We ran r²SCAN on Sc4YS6 (Cmcm) and found that its density of states at the Fermi energy is 0.34 per eV per atom. We ran r²SCAN on NiMnSc (Imma) and found that its density of states at the Fermi energy is 0.57 per eV per atom.